Simulation summary

- adsorbate-free Ta (110) facet, surface Ta atom (bonded to 10 Ta, and to Cl and Ta of the adsorbate; 0.1 Å above the adsorbate-free surface's top heavy atom; one of 2 alike) beside reacted TaCl5 (split into Cl3Ta (on Ta) and 2 × Cl (on Ta)), surface coverage 0.81 nm⁻²: r2SCAN on r2SCAN+rVV10 geometries (remark: other products may be lower) Bader charge on Ta in the ground state 0.19 e, final-state Bader charge of Ta, including the core-hole charge -0.56 e, max–min spread in initial-state Ta 4f7/2 chemical shifts among like atoms 0.11 eV